Simulation summary

Task: estimate the r²SCAN result for Si: silicon with 1 B added and 3 Si removed, structure faab14.
Answer: energy from the start -2.56 eV